Simulation summary

Ga<sub>6</sub>P<sub>2</sub>As<sub>3</sub>Sb in P-4m2, No. 115 / GFN1-xTB (tight binding) / average volume per atom 24 Å³/atom
SnPb<sub>3</sub>S<sub>8</sub> in R-3, No. 148 / hybrid DFT (HSE06) / average volume per atom 27 Å³/atom
Hf3Sn in Pm-3n / optB88-vdW / average volume per atom 22 Å³/atom
Ag<sub>4</sub>ZrTe<sub>3</sub>S in Cm, No. 8 / hybrid DFT (HSE06) / average volume per atom 29 Å³/atom
Ca<sub>2</sub>CuNi<sub>2</sub> in Immm, No. 71 / AM05 / average volume per atom 18 Å³/atom
TiWS<sub>2</sub>Se<sub>2</sub> in Cm, No. 8 / GFN1-xTB (tight binding) (remark: doubtful: it relaxed to a cell whose proportions differ from the given one's by over 8%) / average volume per atom 17 Å³/atom
Co<sub>2</sub>Ni<sub>2</sub>AsP in Imma, No. 74 / DFT (r2SCAN) / average volume per atom 12 Å³/atom
Y<sub>6</sub>LuScO<sub>2</sub> in Fm-3m, No. 225 / DFT (r2SCAN) / average volume per atom 24 Å³/atom
In<sub>2</sub>PbICl<sub>5</sub> in P1, No. 1 / DFT (r2SCAN) / average volume per atom 31 Å³/atom
GaB<sub>3</sub>P<sub>3</sub>Sb in Cm, No. 8 / r2SCAN+SOC / average volume per atom 15 Å³/atom
Sn2Si3C4Ge in P3m1 / PET-MAD-S 1.6 (machine-learned potential) / average volume per atom 14 Å³/atom
HfPd<sub>2</sub>In in Fm-3m, No. 225 / HISS / average volume per atom 17 Å³/atom
Cd<sub>3</sub>Se<sub>2</sub>Te in P3m1, No. 156, (0001) biaxial strain, ε = -1.5% / bond-order (force field) / average volume per atom 29 Å³/atom
SrMgPd<sub>2</sub>Zn<sub>2</sub> in P-3m1, No. 164 / hybrid DFT (HSE06) / average volume per atom 21 Å³/atom
Ta<sub>8</sub>Al in I4/mmm, No. 139 / PET-OMAD-S (machine-learned potential) / average volume per atom 17 Å³/atom
HOF in P2<sub>1</sub>2<sub>1</sub>2<sub>1</sub>, No. 19 / r2SCAN+D3(BJ) (remark: doubtful: two programs disagree under rVV10) / average volume per atom 9 Å³/atom